compound & space group & theory & result \\
\hline
CuDy₃GeS₇ & P6₃ & r2SCAN meta-GGA & per-atom electron population of the occupied S(3p) states 4.7; band center ε_3p − E_VBM of occupied S states -2.78 eV \\
AcHS₂ & P2₁/c & r2SCAN+rVV10 & per-atom electron population of the occupied Ac(6d) states 1.7; per-atom electron population of the occupied Ac(5f) states 0.4; band center ε_5f − E_VBM of occupied Ac states -1.84 eV; per-atom electron population of the occupied H(1s) states 0.6; band center ε_1s − E_VBM of occupied H states -4.64 eV; per-atom electron population of the occupied S(3p) states 4.6 \\
Au₂BiK₄Sb & Amm2 & r2SCAN+rVV10 & per-atom electron population of the occupied Bi(6p) states 4.3; band center ε_6p − E_VBM of occupied Bi states -1.30 eV; per-atom electron population of the occupied Sb(5s) states 1.7; band center ε_5s − E_VBM of occupied Sb states -8.54 eV; per-atom electron population of the occupied Sb(5p) states 4.4; band center ε_5p − E_VBM of occupied Sb states -1.44 eV \\
C₈H₂₀Cl₄MoO₂ & P2₁/c & r2SCAN+rVV10 & per-atom electron population of the occupied O(2p) states 4.2; band center ε_2p − E_VBM of occupied O states -6.02 eV; per-atom electron population of the occupied Cl(3p) states 5.5; band center ε_3p − E_VBM of occupied Cl states -2.61 eV \\
AgSe₂Sn₂Te & Cmc2₁ & r2SCAN+rVV10 & per-atom electron population of the occupied Ag(4d) states 9.9; mean energy of the filled silver 4d states measured from the Fermi level -3.75 eV; per-atom electron population of the occupied Sn(5s) states 1.7; mean energy of the filled tin 5s states measured from the Fermi level -6.15 eV; per-atom electron population of the occupied Sn(5p) states 2.0; per-atom electron population of the occupied Te(5s) states 1.8 \\
B₄CaLaRu₆ & Pmmm & r2SCAN meta-GGA & per-atom electron population of the occupied La(5d) states 2.1; mean energy of the filled lanthanum 5d states measured from the Fermi level -2.62 eV; per-atom electron population of the occupied La(4f) states 0.3; mean energy of the filled lanthanum 4f states measured from the Fermi level -1.43 eV; per-atom electron population of the occupied Ru(4d) states 7.3; mean energy of the filled ruthenium 4d states measured from the Fermi level -2.42 eV \\
GaMnPd₃ & C2/c & r2SCAN meta-GGA & per-atom electron population of the occupied Mn(3d) states 5.4; mean energy of the filled manganese 3d states measured from the Fermi level -3.31 eV; per-atom electron population of the occupied Pd(4d) states 9.4; mean energy of the filled palladium 4d states measured from the Fermi level -3.18 eV; per-atom electron population of the occupied Ga(4s) states 1.2; mean energy of the filled gallium 4s states measured from the Fermi level -7.13 eV \\
Cr₆Ge₆Tb & Amm2 & r2SCAN meta-GGA & per-atom electron population of the occupied Ge(4p) states 2.9; mean energy of the filled germanium 4p states measured from the Fermi level -3.52 eV \\
molybdenum tris(metaphosphate) & Cc & r2SCAN+U & per-atom electron population of the occupied Mo(4d) states 4.0; band center ε_4d − E_VBM of occupied Mo states -2.59 eV; per-atom electron population of the occupied P(3p) states 1.0; band center ε_3p − E_VBM of occupied P states -7.02 eV; per-atom electron population of the occupied O(2p) states 4.9; band center ε_2p − E_VBM of occupied O states -4.55 eV \\
Ir₂W & Cmcm & r2SCAN meta-GGA & per-atom electron population of the occupied W(5d) states 4.9; mean energy of the filled tungsten 5d states measured from the Fermi level -3.32 eV; per-atom electron population of the occupied Ir(5d) states 7.8; mean energy of the filled iridium 5d states measured from the Fermi level -3.72 eV \\
C12H9Cl4NO2 & P-1 & r2SCAN+rVV10 & per-atom electron population of the occupied C(2p) states 2.6; band center ε_2p − E_VBM of occupied C states -4.89 eV; per-atom electron population of the occupied H(1s) states 0.7; band center ε_1s − E_VBM of occupied H states -4.37 eV; per-atom electron population of the occupied O(2p) states 4.6; band center ε_2p − E_VBM of occupied O states -3.16 eV \\
Ba2Ti2O5 & Pmmm & r2SCAN+U & per-atom electron population of the occupied Ba(5p) states 5.9; mean energy of the filled barium 5p states measured from the Fermi level -13.18 eV; per-atom electron population of the occupied Ti(3d) states 2.1; mean energy of the filled titanium 3d states measured from the Fermi level -4.25 eV; per-atom electron population of the occupied O(2p) states 5.0; mean energy of the filled oxygen 2p states measured from the Fermi level -4.85 eV \\
Cl₈H₂RbRe & P1̄ & r2SCAN+rVV10 & per-atom electron population of the occupied Rb(4p) states 6.0; band center ε_4p − E_VBM of occupied Rb states -9.79 eV; per-atom electron population of the occupied Re(5d) states 4.8; band center ε_5d − E_VBM of occupied Re states -3.77 eV; per-atom electron population of the occupied H(1s) states 0.4; band center ε_1s − E_VBM of occupied H states -6.21 eV \\
Ag5Ga & C2/m & r2SCAN meta-GGA & per-atom electron population of the occupied Ag(4d) states 9.8; mean energy of the filled silver 4d states measured from the Fermi level -4.98 eV; per-atom electron population of the occupied Ga(4s) states 1.5; mean energy of the filled gallium 4s states measured from the Fermi level -6.40 eV; per-atom electron population of the occupied Ga(4p) states 2.6; mean energy of the filled gallium 4p states measured from the Fermi level -3.31 eV \\
FeHf₆Sn₂ & P6̄2m & r2SCAN meta-GGA & per-atom electron population of the occupied Sn(5p) states 3.0; mean energy of the filled tin 5p states measured from the Fermi level -3.08 eV \\
Cl₅InNp & C2/c & r2SCAN+U & per-atom electron population of the occupied Cl(3p) states 5.3; band center ε_3p − E_VBM of occupied Cl states -2.44 eV \\
Y2ZrRhPt2Zn3 & Amm2 & r2SCAN meta-GGA & per-atom electron population of the occupied Y(4d) states 2.2; mean energy of the filled yttrium 4d states measured from the Fermi level -2.70 eV; per-atom electron population of the occupied Zr(4d) states 3.0; mean energy of the filled zirconium 4d states measured from the Fermi level -2.79 eV; per-atom electron population of the occupied Rh(4d) states 8.7; mean energy of the filled rhodium 4d states measured from the Fermi level -2.56 eV \\
Nb₂Ni₃S₈ & Pbam & r2SCAN meta-GGA & per-atom electron population of the occupied Ni(3d) states 8.6; band center ε_3d − E_VBM of occupied Ni states -2.04 eV; per-atom electron population of the occupied Nb(4d) states 4.0; per-atom electron population of the occupied S(3p) states 4.4; band center ε_3p − E_VBM of occupied S states -3.23 eV \\
Ge₂LiPtY & I4̄m2 & r2SCAN meta-GGA & per-atom electron population of the occupied Y(4d) states 2.1; mean energy of the filled yttrium 4d states measured from the Fermi level -2.32 eV; per-atom electron population of the occupied Pt(5d) states 9.0; mean energy of the filled platinum 5d states measured from the Fermi level -3.59 eV; per-atom electron population of the occupied Ge(4s) states 1.4; mean energy of the filled germanium 4s states measured from the Fermi level -8.99 eV \\
Ba₃Ga₂GeSn & Imm2 & r2SCAN meta-GGA & per-atom electron population of the occupied Ba(5p) states 6.0; mean energy of the filled barium 5p states measured from the Fermi level -14.05 eV; per-atom electron population of the occupied Ga(4s) states 1.2; mean energy of the filled gallium 4s states measured from the Fermi level -6.47 eV; per-atom electron population of the occupied Ga(4p) states 2.5; mean energy of the filled gallium 4p states measured from the Fermi level -2.56 eV \\
In₅LaRh & P4/mmm & r2SCAN meta-GGA & per-atom electron population of the occupied In(5s) states 1.1; mean energy of the filled indium 5s states measured from the Fermi level -5.61 eV; per-atom electron population of the occupied In(5p) states 1.8; mean energy of the filled indium 5p states measured from the Fermi level -2.99 eV \\
Mg2NiZn & Imm2 & r2SCAN meta-GGA & per-atom electron population of the occupied Ni(3d) states 9.1; mean energy of the filled nickel 3d states measured from the Fermi level -1.63 eV; per-atom electron population of the occupied Zn(3d) states 10; mean energy of the filled zinc 3d states measured from the Fermi level -7.57 eV \\
Rh₅Sc₂Si₂Sn & P4/mbm & r2SCAN meta-GGA & per-atom electron population of the occupied Sn(5p) states 2.7; mean energy of the filled tin 5p states measured from the Fermi level -3.97 eV; per-atom electron population of the occupied Si(3p) states 2.7; mean energy of the filled silicon 3p states measured from the Fermi level -4.85 eV \\
Mg₃NiRu₂Sn₃ & P6̄2m & r2SCAN meta-GGA & per-atom electron population of the occupied Sn(5p) states 3.1; mean energy of the filled tin 5p states measured from the Fermi level -3.42 eV \\